r2SCAN meta-GGA run on LaAgZn2 (R3m) finished: basal-plane resistivity scaling figure of merit (ρ0λ) = 10.36 10⁻¹⁶ Ω m², out-of-plane (c-axis) ρλ product = 24.51 10⁻¹⁶ Ω m²
DFT (PBEsol) run on Pt (Fm-3m), +3% strain along the [001] axis, no transverse cell relaxation finished: basal-plane resistivity scaling figure of merit (ρ0λ) = 3.517 10⁻¹⁶ Ω m², out-of-plane (c-axis) ρλ product = 3.603 10⁻¹⁶ Ω m², total energy per atom referenced to zero strain = 14.75 meV/atom, axial stress under uniaxial loading (tensile positive) = 9.970 GPa
DFT (PBEsol) run on BaCa2LaAu (P4/mmm) finished: basal-plane resistivity scaling figure of merit (ρ0λ) = 28.89 10⁻¹⁶ Ω m², out-of-plane (c-axis) ρλ product = 18.25 10⁻¹⁶ Ω m², isotropic Poisson ratio (VRH) = 0.287, vL (polycrystal) = 3.183 km s⁻¹, polycrystalline shear wave velocity = 1.740 km s⁻¹, elastic-constant Debye temperature TD = 169.4 K
r2SCAN meta-GGA run on TiPt2Ni (I4/mmm) finished: basal-plane resistivity scaling figure of merit (ρ0λ) = 15.90 10⁻¹⁶ Ω m², out-of-plane (c-axis) ρλ product = 10.88 10⁻¹⁶ Ω m²